DFT results

| crystal | system | theory | remark | log10 of the net rate per site in s⁻¹, ignoring competing reactions (150 °C) | log10 of the net rate per site in s⁻¹, ignoring competing reactions (250 °C) | log10 of the net rate per site in s⁻¹, ignoring competing reactions (350 °C) |
|---|---|---|---|---|---|---|
| a-HfO2 slab with 6.7 surface OH per nm² | reaction O-H* + Ru(EtCp)2 → O-Ru(EtCp)* + EtCpH (Ru(EtCp)2 = bis(ethylcyclopentadienyl)ruthenium) at a full inhibitor layer of trimethoxy(propyl)silane (bound by Si(nPr)(OMe)3 + H* → SiC5H13O2* + CH4O; 2.5 per nm²), cell footprint 1.19 nm², gas pressure set to 10 Pa | transition-state theory on rev-vdW-DF2//r²SCAN+rVV10 | not checked against measurements; from a constrained structure, not a true saddle; one patch of a glass that a learned potential made; the final products' energy is unknown; with estimated vibrations | -50.0 | -40.8 | -34.6 |
| a-SiO2 slab with 4.1 surface OH per nm² | reaction O-H* + Ru(EtCp)2 → O-Ru(EtCp)* + EtCpH (Ru(EtCp)2 = bis(ethylcyclopentadienyl)ruthenium) at a full inhibitor layer of butanoic acid (bound by nPrCOOH + OH* → C4H7O2* + H2O; 3.4 per nm²), less one molecule per cell,, cell footprint 1.45 nm², gas pressure set to 10 Pa | transition-state theory on optB88-vdW//r²SCAN+rVV10 | not checked against measurements; an unconfirmed saddle; one patch of a glass that a learned potential made; the separated products may be too high; the slab has a lower form; with estimated vibrations | -14.2 | -11.4 | -9.8 |